Calculated properties

When VZn3 [Pm-3m] is calculated with r²SCAN, the phonon-limited resistivity at 300 K is 12 μΩ cm.